Simulation summary

| compound | space group | functional | CBM effective mass [m0] |
|---|---|---|---|
| ZnCN₂ | R3̄m | SCAN+rVV10 | 0.67 |
| K₂MgZnSTe₂ | Cm | DFT (PBEsol) | 0.22 |